Simulation summary

The (100) surface of LaSe2 [Immm] (4.3 Å film) was studied in DFT-r2SCAN, where its mean distance to the nearest neighbour equals 2.670 Å, its distance between the film's outermost nuclei equals 2.648 Å and its shortest distance between two atoms equals 2.388 Å.

Ta substituting for Zr (TaZr) in ZrTiMo2C4 [P-1] (1 in 4) was studied in DFT-r2SCAN, where its density of states within about 0.4 eV of the Fermi level equals 0.303 states/eV per atom.

TiNbAl [P63/mmc] was studied in DFT-r2SCAN, where its lattice constant a equals 4.607 Å, its lattice constant c equals 5.441 Å, its density equals 5.571 g/cm³, its mean distance to the nearest neighbour equals 2.680 Å and its shortest distance between two atoms equals 2.660 Å.

scandium monogermanide (001) [Pnma] (5.4 Å film) was studied in MVS, where its density of states within about 0.2 eV of the Fermi level equals 0.824 states/eV per atom.

Within DFT-PBEsol, Ti4AuGaC2 (11-20) [P-6m2] (6.1 Å film) is found to have a work function of 3.4 eV.

Within DFT-r2SCAN, Nb3MoIr6Co6 [Imm2] is found to have a density of 14.29 g/cm³, a mean distance to the nearest neighbour of 2.637 Å, a lattice constant a of 5.412 Å, a lattice constant b of 8.616 Å, a lattice constant c of 9.377 Å and a mean distance from Mo to its 12 nearest neighbours of 2.678 Å.

A neutral missing Se atom (VSe) (site 2 of 3) in CsAgPSe3 [P21/c] (24-atom cell, from the pure elements) was studied in DFT-HSE06 (remark: doubtful: it includes the strain energy of another functional's geometry), where its defect formation energy equals 0.9 eV.

The (10-10) surface of Ti6MnP2 [P-62m] (5.9 Å film) was studied in DFT-PBEsol, where its work function equals 3.8 eV.

Within HISS+SOC, TaIrO4 (001) [C2/m] (12.7 Å film) is found to have an electron affinity of 2.6 eV.

Within DFT-r2SCAN, CuIn3 (010) [P21/m] (3.9 Å film) is found to have a surface energy of 0.8 J/m2.

Pt2NiCu5 [R3m] was studied in DFT-r2SCAN, where its density of states within about 0.2 eV of the Fermi level equals 0.474 states/eV per atom, its spin polarisation near the Fermi level equals -30.03 % and its largest spin moment on one atom equals 0.898 μB.

CsZnInCl6 (11-20) [P312] (6.5 Å film) was studied in DFT-HSE06, where its electron affinity equals 3.4 eV.

Within DFT-PBEsol, Fe5MnCoNi5 [Cm] is found to have a volume of 11 Å³/atom.

Y6RuO12 [R-3] was studied in DFT-PBEsol, where its density of states within about 0.4 eV of the Fermi level equals 0.242 states/eV per atom, its spin polarisation near the Fermi level equals 81.69 % and its largest spin moment on one atom equals 1.131 μB.

Bi substituting for Mn (BiMn) in MnZn2WO6 [R3] (1 in 4) was studied in vdW-DF (remark: not the ground state; doubtful: it includes the strain energy of another functional's geometry), where its substitution energy equals 3.0 eV.

A 2D form of ZrVTe4 [P2/m] (1 layer) was studied in MACE-MPA-0 (machine-learned potential) (remark: doubtful: it includes the strain energy of another functional's geometry), where its energy of formation equals -0.6 eV/atom.

The (11-20) surface of Pd2AsTe [P-6m2] (6.0 Å film) was studied in DFT-r2SCAN, where its mean distance to the nearest neighbour equals 2.548 Å, its distance between the film's outermost nuclei equals 4.249 Å and its shortest distance between two atoms equals 2.471 Å.

Sc2CSe (11-20) [R3m] (5.6 Å film) was studied in DFT (LDA), where its electron affinity equals 2.7 eV.

Within WC, Hf4TiN4 (001) [I4/m] (6.8 Å film) (remark: doubtful: it includes the strain energy of another functional's geometry) is found to have a surface energy of 1.8 J/m2.

Within HISS, the (11-20) surface of Ca2NH [R-3m] (3.5 Å film) is found to have an ionization energy of 3.3 eV.

Within OFR2, neutral antisite Ge on the Te sublattice (GeTe) (site 10 of 10) in Ge4Bi3InTe10 [Pm] (36-atom cell) (remark: doubtful: the average over energy may be far from the value at the Fermi level itself, and can even change the other way) is found to have a density of states within about 0.4 eV of the Fermi level of 0.281 states/eV per atom.

Bi substituting for Si (BiSi) (site 2 of 2) in AuSiAs [P1] (1 in 12) was studied in DFT-r2SCAN, where its substitution energy equals 1.4 eV.

Ta3Mo2Cr3N4 [P4mm] was studied in MS-B86bl (remark: doubtful), where its density of states within about 0.4 eV of the Fermi level equals 0.313 states/eV per atom, its spin polarisation near the Fermi level equals 3.25 % and its largest spin moment on one atom equals 2.317 μB.

Within DFT-r2SCAN, Ti5Co4Cu [P4/mmm] is found to have a lattice constant a of 3.007 Å, a lattice constant c of 14.99 Å, a density of 6.599 g/cm³, a mean distance to the nearest neighbour of 2.595 Å and a shortest distance between two atoms of 2.586 Å.

Ga8Te3Se5 [Cm] was studied in PET-OMAD-S+D3(BJ) (machine-learned potential), where its bulk modulus equals 36 GPa.

Ag4Hg2SeSI4 [Cm] was studied in PET-OMat-S (machine-learned potential), where its bulk modulus equals 18 GPa.

Within DFT-PBEsol, HoCo2Si2 (100) [I4/mmm] (5.7 Å film) is found to have a mean distance to the nearest neighbour of 2.355 Å, a distance between the film's outermost nuclei of 3.937 Å and a shortest distance between two atoms of 2.171 Å.

Ti3RuPd4 (110) [P4/mmm] (11.2 Å film) was studied in DFT-r2SCAN, where its mean distance to the nearest neighbour equals 2.587 Å, its distance between the film's outermost nuclei equals 9.026 Å and its shortest distance between two atoms equals 2.490 Å.

The (11-20) surface of SrPdF6 [R-3m] (10.9 Å film) was studied in HISS, where its ionization energy equals 11.3 eV.

TaNbInC [P-6m2] was studied in DFT (LDA), where its density of states within about 0.4 eV of the Fermi level equals 0.429 states/eV per atom.

Within SG4, AgCuTeO (100) [P4/nmm] (5.6 Å film) is found to have a surface energy of 0.4 J/m2.

BaPt (11-20) [P63/mmc] (12.5 Å film) was studied in PET-OMat-S (machine-learned potential), where its surface energy equals 0.5 J/m2.